Within PET-OMAD-S+D3(BJ) (machine-learned potential), tetragonal ordered HgS0.4Te0.6 [I-4m2] is found to have a formation energy of -0.1 eV per atom.

hexagonal Ca1 O3 Ru1 [P6322] was studied in HSE06, where its formation energy equals -1.8 eV per atom.

Within PBEsol, tetragonal ordered IrNiCuAl0.5Ga2.5 [I4mm] is found to have a formation energy of -0.3 eV per atom.

Within PBEsol, tetragonal Cu2 Mn1 Ni1 [I-4m2] is found to have a formation energy of 0.0 eV per atom.

triclinic ordered KInAs0.75P0.25 [P1] was studied in PET-MAD-S 1.6+D3(BJ) (machine-learned potential), where its formation energy equals -0.6 eV per atom.

Within rev-vdW-DF2, monoclinic ordered Al0.75In0.25Br3 [C2] is found to have a formation energy of -1.3 eV per atom.

rhombohedral In1 S1 Sb1 Sn1 [R3m] was studied in PBEsol, where its formation energy equals -0.2 eV per atom.

Within SG4, a sheet of TaMoS2Se2 [Pmc21] (1 layer) (remark: doubtful: it includes the strain energy of another functional's geometry) is found to have a formation energy of -0.9 eV per atom.